{"formula": "Nb-substituted 2H-WSe2 (P63/mmc, 12.5% of the W sublattice, 2.0×10²¹ dopants/cm³)", "case": "bulk layered crystal, periodic array of neutral dopants, at the undoped r2SCAN+rVV10 lattice, no spin-orbit coupling", "xc": "HSE06 on r²SCAN+rVV10 geometries", "remark": "not checked against measurements", "energy of the conduction valley at 0.25 of the way from K to H relative to the band edge (undoped host) [eV]": 0.259, "change on doping in the energy of the conduction valley at 0.25 of the way from K to H relative to the band edge [eV]": 0.052, "depth of the valence valley at K below the valence band edge (undoped host) [eV]": 0.192, "change on doping in the depth of the valence valley at K below the valence band edge [eV]": 0.084}